r2SCAN+rVV10+SOC run on ordered LaSe0.5S0.5At [Cm] (remark: doubtful: it includes the strain energy of another functional's geometry) finished: energy of mixing ΔE_mix (reference states: LaSAt and LaSeAt, both in space group R-3m) = 11.58 meV per atom
r2SCAN+rVV10+SOC run on ordered LaSe0.75S0.25At [Cm] (remark: doubtful: it includes the strain energy of another functional's geometry) finished: energy of mixing ΔE_mix (reference states: LaSAt and LaSeAt, both in space group R-3m) = 4.829 meV per atom